Simulation summary

We ran transition-state theory on r²SCAN+rVV10 on the reaction Ru(EtCp)(dmpd) → C14H19Ru* + H* (by C-H scission; Ru(EtCp)(dmpd) = (2,4-dimethylpentadienyl)(ethylcyclopentadienyl)ruthenium) at a full inhibitor layer of trimethoxy(propyl)silane (bound by Si(nPr)(OMe)3 → SiC6H15O3* + ½ H2; 1.9 per nm²) on clean ruthenium (0001) surface (A = 1.57 nm², P = 10 Pa) (remark: not checked against measurements; a product has no bond to the surface, and might desorb; an unconfirmed saddle; assumes that the H is carried off; with estimated vibrations) and found that its log10 of the site-normalized net reaction rate in s⁻¹ at 150 °C, with competing channels neglected is -12.9, its log10 of the site-normalized net reaction rate in s⁻¹ at 250 °C, with competing channels neglected is -10.7 and its log10 of the site-normalized net reaction rate in s⁻¹ at 350 °C, with competing channels neglected is -9.1.

When Te-doped orthorhombic Pbcn Hf$_{0.5}$Zr$_{0.5}$O$_{2}$ with 6.25% of cation sites doped (σ = 0, single SQS configuration, Hf$_{15}$Zr$_{15}$Te$_{2}$O$_{64}$) is calculated with HSE06 on r²SCAN+rVV10 geometries (remark: not checked against measurements), the calculated E$_{gap}$ (counting any defect levels) is 4.3 eV.